HfMn$_{3}$Zn$_{8}$ (space group P3m1) was studied in SCAN+rVV10, where its net magnetic moment μ equals 0.81 Bohr magnetons per atom.
Within GGA-PBEsol, FePd$_{4}$Au (space group Pmmm) (parallel spins) is found to have a net magnetic moment μ of 0.71 Bohr magnetons per atom.
Within GGA-PBEsol, Fe$_{4}$Pd$_{3}$Ni (space group I4/mmm) is found to have a net magnetic moment μ of 1.62 Bohr magnetons per atom.
CoNi$_{5}$ (space group C2/m) (under biaxial strain of -1% in the (001) plane) was studied in optB88-vdW, where its net magnetic moment μ equals 0.77 Bohr magnetons per atom.